Crystal; System; Functional; Remark; Result
gallium zinc oxide (amorphous, 2 Ga per 1 Zn); "O atom (neighbours Ga at 1.86 Å (which has 4 O), Ga at 1.89 Å (4 O), Ga at 2.00 Å (4 O); 2.58 Å from the defect) at an O vacancy holding one H (charge +1; as H on metal; the missing O was bonded to 2 Ga and 1 Zn; nearest metals Ga at 1.7 Å, Zn at 1.8 Å, Ga at 3.0 Å, Zn at 3.3 Å and Ga at 3.5 Å)"; r2SCAN ΔSCF; "not checked against measurements; a learned potential made the glass; without the cell's charged background, about 0.2 eV higher per unit of positive charge"; EB(O 1s) − ⟨EB(O 1s, defect-free film)⟩ 0.19 eV
gallium zinc oxide (amorphous, 1 Ga per 1 Zn); "O atom (of a hydroxyl; neighbours Ga at 1.91 Å (which has 4 O), Zn at 2.03 Å (4 O), Zn at 2.12 Å (4 O); H at 1.027 Å; 1.03 Å from the defect) at interstitial H (charge -1; as a hydroxyl; nearest metals Zn at 2.5 Å, Ga at 2.5 Å, Zn at 2.5 Å, Ga at 2.6 Å and Ga at 3.0 Å)"; LAK ΔSCF on r2SCAN geometries; "a learned potential made the glass; metals trap two of the electrons; includes a lasting rearrangement of the glass; without the cell's charged background, about 0.2 eV higher per unit of positive charge"; EB(O 1s) − ⟨EB(O 1s, defect-free film)⟩ 1.69 eV
gallium zinc oxide (amorphous, 1 Ga per 2 Zn); "O atom (neighbours Ga at 1.89 Å (which has 4 O), Zn at 2.00 Å (4 O), Zn at 2.04 Å (3 O), Zn at 2.11 Å (5 O); 2.8 Å from the defect) at an O vacancy (charge +2; the missing O was bonded to 1 Ga and 3 Zn; nearest metals Zn at 2.1 Å, Zn at 2.3 Å, Zn at 2.5 Å, Ga at 3.1 Å and Zn at 3.3 Å)"; LAK ΔSCF on r2SCAN geometries; "not checked against measurements; a learned potential made the glass; includes a lasting rearrangement of the glass; without the cell's charged background, about 0.2 eV higher per unit of positive charge"; EB(O 1s) − ⟨EB(O 1s, defect-free film)⟩ 0.16 eV
clean monoclinic HfO2(001) slab; "O atom (in C6H15O3Si; bonded to C and Si) of reacted Si(OEt)4 (split into C6H15O3Si (on Hf and O) and C2H5O (on Hf)), coverage 0.95 per nm²"; r2SCAN ΔSCF on r2SCAN+rVV10 geometries; "not checked against measurements; the surface is metastable, as it has a lower form; other products may be lower"; "binding-energy shift ΔEb of the O 1s photoelectron line from that of O bound to C and Si in gaseous tetraethyl orthosilicate (TEOS) 1.08 eV; initial-state part of the O 1s shift (relative to O bonded to C and Si in gaseous Si(OEt)4) 2.08 eV; final-state (screening) part of the O 1s shift (relative to O bonded to C and Si in gaseous Si(OEt)4) -1.00 eV"
a-Ga2O3; "O atom (neighbours Ga at 1.87 Å (which has 4 O), Ga at 1.91 Å (3 O), Ga at 1.95 Å (5 O); 3.55 Å from the defect) at an O vacancy (charge 0; the missing O was bonded to 4 Ga; nearest metals Ga at 2.0 Å, Ga at 2.1 Å, Ga at 2.3 Å, Ga at 2.3 Å and Ga at 3.1 Å)"; r2SCAN ΔSCF; "not checked against measurements; a learned potential made the glass"; EB(O 1s) − ⟨EB(O 1s, defect-free film)⟩ -0.28 eV
amorphous In-Ga-Zn oxide (In:Ga:Zn = 1:1:4); "O atom (neighbours Zn at 1.96 Å (which has 4 O), In at 2.09 Å (4 O), In at 2.12 Å (4 O), Zn at 2.45 Å (4 O); 2.56 Å from the defect) at an O vacancy holding one H (charge +1; as H on metal; the missing O was bonded to 1 In, 1 Ga and 2 Zn; nearest metals Ga at 1.8 Å, Zn at 2.0 Å, In at 2.5 Å, Zn at 2.6 Å and Ga at 3.2 Å)"; HSE06 ΔSCF on r2SCAN geometries; "not checked against measurements; a learned potential made the glass; without the cell's charged background, about 0.2 eV higher per unit of positive charge"; EB(O 1s) − ⟨EB(O 1s, defect-free film)⟩ 1.03 eV
cubic In2O3; titanium substituting for indium adjacent to gallium substituting for indium (Ti_In–Ga_In), charge +1, on the In site with 6 O at 2.13 to 2.23 Å, atom: O with 1 Ti at 1.86 Å and 2 In at 2.21 to 2.26 Å, 1.9 Å from the defect; PBEsol ΔSCF on r2SCAN geometries; such values missed their lab check; O 1s BE shift vs. pristine crystal 0.10 eV
a-HfO2-coated a-InGaZnO4; "O atom (bonded to 1 Ga at 1.85 Å and 2 In at 2.12 to 2.20 Å; 4.6 Å from the defect's centre; 4.6 Å into the amorphous InGaZnO4 from the interface) at an O vacancy (charge 0; 0.9 Å into the amorphous InGaZnO4 from the interface) in a stack"; r2SCAN ΔSCF on HSE06 geometries; "atoms' shifts narrowly missed their lab check; one small model of the interface"; defect-induced shift in the O 1s binding energy of the same atom 0.12 eV